First-principles data

compound & space group & case & functional & remark & result & experimental value \\
\hline
MgZn5O6 (magnesium zinc oxide) & P3m1, No. 156 & - & PBE & - & volume 12.4 Å³/atom & - \\
InGa2AlO6 & R3 & - & LDA & doubtful & directionally averaged hole effective mass (harmonic mean) 1.488 mₑ & - \\
As2MgO8Si & Amm2, No. 38 & -2% uniaxial strain along [010] & r2SCAN & - & energy relative to the unstrained structure 4.605 meV atom⁻¹; uniaxial stress σ (positive in tension) -6.369 GPa & - \\
GaCu intermetallic & P3m1, No. 156 & - & vdW-DF-C09 & doubtful: it includes the strain energy of another functional's geometry & E_form 0.06 eV atom⁻¹ & - \\
h-BN & - & - & SevenNet-0 (machine-learned potential) & doubtful: it includes the strain energy of another functional's geometry & E_form -1.33 eV atom⁻¹ & formation enthalpy = -254.4 kJ/mol, or -1.318 eV/atom (hexagonal, 298 K) \\
IrCuAl3 intermetallic & P3m1, No. 156 & - & PET-OMat-S (machine-learned potential) & - & G_Hill 72.97 GPa; E_VRH 184.7 GPa; elastic stiffness c11 224.2 GPa; elastic stiffness c12 93.30 GPa; elastic stiffness c13 66.72 GPa; elastic stiffness c33 284.1 GPa & - \\
MgZn3SnO6 (magnesium zinc tin oxide) & R3m, No. 160 & +0.5% uniaxial strain along [1-100] & SevenNet-l3i5 (machine-learned potential) & - & energy relative to the unstrained structure 0.109 meV atom⁻¹; uniaxial stress σ (positive in tension) 0.567 GPa & - \\
BaCaTiO4 (barium calcium titanium oxide) & I4mm, No. 107 & - & r2SCAN & - & computed lowest direct bandgap 2.458 eV & - \\